gaseous InMe(NH2)2 (name: diamido(methyl)indium) was studied in ωB97M-V//ωB97X-D3(BJ), where its In 5p character of the added electron's orbital in the geometry-optimised anion equals 35 %, its In 5s character of the added electron's orbital in the geometry-optimised anion equals 24 %, its N 2p character of the added electron's orbital in the geometry-optimised anion equals 16 %, its C 2p character of the added electron's orbital in the geometry-optimised anion equals 6 %, its excess-electron MO fraction outside the free atoms' occupied AO shells (optimized anion) equals 13 % and its root-mean-square orbital radius r_rms of the excess electron (relaxed anion) equals 2.4 Å.
Within PBEsol ΔSCF on r²SCAN+rVV10 geometries, an O atom (bonded to C, and to Rh of the surface) of intact adsorbed acetic acid on adsorbate-free Rh (111) facet (surface concentration Γ = 1.01 nm⁻²) is found to have an O 1s binding energy (referenced to the Fermi level, calibrated to one measured line) of 532.13 eV.
an intermediate of the gas-phase ligand exchange Cu(iPr-amd) + SiH3N(CH3)2 → Cu(N(CH3)2) + SiH3N(C(CH3)(NCH(CH3)2))(CH(CH3)2) (singlet, with both the old and the new bonds; iPr-amd: N,N'-diisopropylacetamidinate) was studied in ωB97X-D3(BJ), where its ΔS(298 K, 1 bar) relative to separated reactants equals -222.9 J/(mol K), its Cu–Si distance for the extra bond between the two reactants equals 2.35 Å, its Cu–Si Mayer BO (additional inter-reactant bond) equals 0.19 and its total Hirshfeld charge of the reactant 1 fragment equals 0.30 e.
Within LAK, ZrCo2Si2 [I4/mmm] (remark: not checked against measurements) is found to have a ballistic-limit conductance per cross-sectional area, current crossing the (001) plane of 0.700 ×10¹⁵ S/m², a ballistic-limit conductance per cross-sectional area, current crossing the (100) plane of 0.485 ×10¹⁵ S/m², a ballistic-limit conductance per cross-sectional area, current crossing the (110) plane of 0.464 ×10¹⁵ S/m², a ballistic-limit conductance per cross-sectional area, current crossing the (101) plane of 0.517 ×10¹⁵ S/m², a ballistic-limit conductance per cross-sectional area, current crossing the (111) plane of 0.492 ×10¹⁵ S/m² and an average Sharvin conductance per unit area over all plane orientations of 0.562 ×10¹⁵ S/m².
One Kr atom in a-AlN (at one supercell's bottleneck, with a closest Kr–Al contact of 2.35 Å and its centre 1.99 Å from the nearest atom of the empty host) was studied in r²SCAN on r²SCAN+rVV10 geometries (remark: not checked against measurements; a learned potential made the glass; bonds of the glass change; a lower path may be missing), where its ETS − E_gas for permeation (TS: highest point of the easiest path through the glass, gas: free-gas reference state) equals 8.91 eV and its diffusion energy barrier ΔE_diff (top of the easiest pathway through the glass, with the lowest-energy site as zero) equals 4.26 eV.
Within PW6B95-D3(BJ)//ωB97X-D3(BJ) (ωB97X-V for some structures), the gas-phase reaction Ru(C6H6) + Si(NH2)4 → RuH(NHSi(NH2)3)(C6H6) (second reactant: a molecular model of an amino group; surface modeled: silicon nitride) (remark: not checked against measurements; the new group bends back onto the metal, which a surface may not allow) is found to have a ΔH_rxn at 298 K of -188.2 kJ/mol.
the reaction RuH2(PF3)4(g) + 18 Al(CH3CH(CH2)CH3)3(g) → RuAl6(s) + 12 Al(CH3CH(CH2)CH3)2F(g) + 8 CH3CH(CH3)CH3(g) + 22 CH3C(CH2)CH3(g) + 2 H2(g) + 4 PH3(g) was studied in ωB97M(2) with measured sublimation enthalpies and rev-vdW-DF2's formation energy of the solid (remark: the same calculation in ωB97M-V missed its lab check), where its ΔH_rxn(298 K) equals -0.87 eV.
A Zn atom (bonded to 4 O; 3.33 Å from the defect) at an O vacancy holding one H (charge -1; as H on metal; the missing O was bonded to 1 Ga and 3 Zn; nearest metals Zn at 1.4 Å, Zn at 1.9 Å, Zn at 2.0 Å, Ga at 2.3 Å and Zn at 3.3 Å) in amorphous GaZnO_x (Ga/Zn = 1/5) was studied in HSE06 on r²SCAN geometries (remark: such values missed their lab check; a learned potential made the glass; it may ionize in a larger cell; metals trap two of the electrons, and in HSE06 such forms are almost never as stable as charge +1), where its C_Q(⁶⁷Zn) equals 24.3 MHz.